Cd2Mg3ZnTe6 [P1] was studied in DFT (PBEsol), where its average distance from Mg to its 4 nearest neighbors equals 2.783 Å.
Within r2SCAN meta-GGA, triclinic Zn5MgS2Se2Te2 [P1] is found to have an average distance from Mg to its 4 nearest neighbors of 2.609 Å.
Within r2SCAN meta-GGA, orthorhombic Cd3MgAs8 [C222] is found to have an average distance from Mg to its 4 nearest neighbors of 2.683 Å.
Within HSE06 hybrid DFT, triclinic Sn2ZnMgP3Sb [P1] is found to have an average distance from Mg to its 4 nearest neighbors of 2.597 Å.